DFT results

r2SCAN meta-GGA run on Rb2KMnF6 in I4/m, O substituting for F (4-fold site), 1 in 18 finished: total spin moment per cell = 11 μB, maximum local spin moment = 3.441 μB
r2SCAN meta-GGA run on In2AlN3 in Cm, #8, neutral missing N atom (site 6 of 6), 36 atoms/cell finished: average nearest-neighbor outward relaxation at the defect site = 0.085 Å, maximum host-atom displacement = 0.347 Å
vdW-DF2 run on La6SbBiAs4 in C2, #5 (remark: doubtful: it includes the strain energy of another functional's geometry) finished: formation enthalpy = -1.36 eV per atom
GGA-PBEsol run on (100) LaCuIn2 surface in Cmcm, #63, film thickness 9.0 Å finished: workfunction = 3.69 eV
DFT-LDA run on BaAg2Al2 in I4/mmm finished: calculated band-gap energy = 0.00 eV
GGA-PBEsol run on Gd2Ge2O7 in C2/m, #12, neutral missing Ge atom, 33 atoms/cell finished: average nearest-neighbor outward relaxation at the defect site = 0.116 Å, maximum host-atom displacement = 0.741 Å
HISS run on Al5N4As in Cm, #8, C on the N site (site 1 of 2), 1-in-12 replacement finished: near-Fermi-level density of states (DOS, window half-width ≈ 0.4 eV) = 0.025 states/eV per atom
HSE06 hybrid DFT run on Li4CuNBr2 in Immm, #71, S on the Br site, 1-in-10 replacement (remark: doubtful: it includes the strain energy of another functional's geometry) finished: energy of substitution = 1.16 eV
GGA-PBEsol run on Sr2LuWO6 in C2/m, neutral O interstitial, 30-atom cell, from the pure elements finished: formation enthalpy = -2.94 eV
LAK run on FrAt in Pm-3m, #221, I on the At site, 1-in-16 replacement finished: calculated maximum gap around the Fermi energy = 2.893 eV, calculated gap between the highest occupied and lowest unoccupied levels = 2.893 eV
HISS run on (001) Rb2CaBr4 surface in C2/m, #12, film thickness 8.1 Å finished: conduction band minimum below the vacuum level = 1.28 eV
GGA-PBEsol run on β-MgMoO4 in C2/m, #12, Mn on the Mo site (site 2 of 2), 1-in-4 replacement finished: energy of substitution = 3.21 eV
TASK run on W3OsS4 in P-1 finished: calculated band-gap energy = 0.00 eV
r2SCAN+D3(BJ)-ATM run on CsTlCu2Cl4 in I222, (100) surface, 7.4 Å film (remark: doubtful: it includes the strain energy of another functional's geometry) finished: surface formation energy = 0.17 J/m2
HSE06 hybrid DFT run on Cs2GeBrCl4I in I4mm, #107 finished: formation enthalpy = -1.36 eV per atom
rVV10 run on ZrAuAl2 in P4/mmm, #123, neutral Al-on-Au antisite defect, 32 atoms/cell finished: near-Fermi-level density of states (DOS, window half-width ≈ 0.4 eV) = 0.375 states/eV per atom